Simulation summary

Compound	Space group	System	Functional	Formation energy [eV/atom]	measured
ordered Hg$_{0.75}$Zn$_{0.25}$Se	I$\bar{4}$2m	-	r2SCAN+rVV10	-0.37	-
Ca2Ni2O5	Pbam	-	r2SCAN+U	-1.95	-
Mg$_{3}$NF$_{3}$	Pm$\bar{3}$m	-	r2SCAN	-2.81	-
Li$_{2}$B$_{2}$O$_{3}$F$_{2}$	Ccc2	-	r2SCAN	-2.75	-
BaRh2Be2	I4/mmm	no spin	r2SCAN	-0.42	-
α-SrUO$_{4}$	-	-	r2SCAN	-3.45	formation enthalpy -1990.3 kJ/mol (α, 298.15 K, solution calorimetry)
LiPrOSe	P4/nmm	-	PBE	-2.32	-
NaMnF$_{3}$	Cmcm	-	HSE06	-2.87	-
CsAgCoF$_{6}$	C2/c	-	r2SCANh	-2.22	-
Cs2TlLaI6	Fm-3m	-	HSEsol	-1.47	-
Sr2CoSbO6	P-1	-	r2SCAN	-2.21	-
LiOH·2H2O	P1	-	r2SCAN+D4	-1.24	-